crystal; case; method; effective coordination number of Se; mean bond length of Se [Å]
zinc blende Zn0.67Mg0.33O with Se on 2.08% of the anion sites; stress-free, one quasi-random Zn32Mg16O47Se cell; r2SCAN+rVV10; 4.0; 2.339